r²SCAN+U+rVV10 predicts that (NH4)2MoCl6 [C2/m, #12] has an average volume of nitrogen atoms by Bader partitioning of 14.8 Å³, an average volume of hydrogen atoms by Bader partitioning of 2.9 Å³, an average volume of molybdenum atoms by Bader partitioning of 12.2 Å³ and an average volume of chlorine atoms by Bader partitioning of 28.8 Å³.
DFT-r2SCAN gives Sc3MgPt2 [Pmc21, #26] an average volume of scandium atoms by Bader partitioning of 11.9 Å³, an average volume of magnesium atoms by Bader partitioning of 7.6 Å³ and an average volume of platinum atoms by Bader partitioning of 38.5 Å³.
DFT-r2SCAN predicts that Ba8RhAu2Ga [Cmmm, #65] has an average volume of barium atoms by Bader partitioning of 44.2 Å³, an average volume of rhodium atoms by Bader partitioning of 46.8 Å³, an average volume of gold atoms by Bader partitioning of 55.0 Å³ and an average volume of gallium atoms by Bader partitioning of 66.0 Å³.
DFT-r2SCAN predicts that AlSbO4 [Pnc2, #30] has an average volume of aluminum atoms by Bader partitioning of 3.3 Å³, an average volume of antimony atoms by Bader partitioning of 8.7 Å³ and an average volume of oxygen atoms by Bader partitioning of 12.1 Å³.
r²SCAN+rVV10 gives Cs2TlCl5 [Pnma] an average volume of cesium atoms by Bader partitioning of 37.7 Å³, an average volume of thallium atoms by Bader partitioning of 17.7 Å³ and an average volume of chlorine atoms by Bader partitioning of 32.0 Å³.
DFT-r2SCAN gives AcPdScSe3 [P21/m] an average volume of palladium atoms by Bader partitioning of 19.4 Å³, an average volume of scandium atoms by Bader partitioning of 10.9 Å³, an average volume of actinium atoms by Bader partitioning of 24.5 Å³ and an average volume of selenium atoms by Bader partitioning of 29.1 Å³.
DFT-r2SCAN predicts that ErWB4 [Pbam] has an average volume of erbium atoms by Bader partitioning of 13.1 Å³, an average volume of tungsten atoms by Bader partitioning of 13.6 Å³ and an average volume of boron atoms by Bader partitioning of 8.9 Å³.
DFT-r2SCAN gives Ga4Sn [C2/m, #12] an average volume of gallium atoms by Bader partitioning of 19.9 Å³ and an average volume of tin atoms by Bader partitioning of 26.6 Å³.
r²SCAN+rVV10 predicts that Ba6Au2TlI3 [C2/m, #12] has an average volume of barium atoms by Bader partitioning of 31.9 Å³, an average volume of gold atoms by Bader partitioning of 47.0 Å³, an average volume of thallium atoms by Bader partitioning of 56.3 Å³ and an average volume of iodine atoms by Bader partitioning of 54.2 Å³.
DFT-r2SCAN predicts that Ca7RuN6 [Pbcn] has an average volume of calcium atoms by Bader partitioning of 13.5 Å³, an average volume of ruthenium atoms by Bader partitioning of 14.2 Å³ and an average volume of nitrogen atoms by Bader partitioning of 19.2 Å³.
r²SCAN+U gives CuZnAuO4 [Imma, #74] an average volume of copper atoms by Bader partitioning of 10.0 Å³, an average volume of zinc atoms by Bader partitioning of 11.1 Å³, an average volume of gold atoms by Bader partitioning of 16.7 Å³ and an average volume of oxygen atoms by Bader partitioning of 13.1 Å³.
DFT-r2SCAN gives BaSr2LaRh [P4/mmm, #123] an average volume of barium atoms by Bader partitioning of 52.6 Å³, an average volume of strontium atoms by Bader partitioning of 28.9 Å³, an average volume of lanthanum atoms by Bader partitioning of 44.5 Å³ and an average volume of rhodium atoms by Bader partitioning of 52.4 Å³.